Calculated properties

PBEsol run on BaCaHf2O6 (Fm-3m) finished: enthalpy of formation = -3.41 eV/atom
PET-OMAD-S (machine-learned potential) run on PdAu7 (Cmmm) finished: enthalpy of formation = -0.04 eV/atom
r2SCAN+D3(BJ) run on ordered HgSe0.25Te0.75 (R3m) (remark: doubtful: it includes the strain energy of another functional's geometry) finished: enthalpy of formation = -0.16 eV/atom
vdW-DF-C09 run on ordered AgCl0.5Br0.5 (P3m1) finished: enthalpy of formation = -0.45 eV/atom
PBE+U run on CuZnCrF6 (P-31c) finished: enthalpy of formation = -2.42 eV/atom
PET-OMat-S (machine-learned potential) run on Y3In2N5 (R-3m) finished: enthalpy of formation = -0.97 eV/atom
PET-OMAD-S (machine-learned potential) run on ordered GeS1.5Se0.5 (P3m1) (remark: doubtful: it includes the strain energy of another functional's geometry) finished: enthalpy of formation = -0.25 eV/atom
MACE-MPA-0 (machine-learned potential) run on MgNi4S6 (R-3) finished: enthalpy of formation = -0.42 eV/atom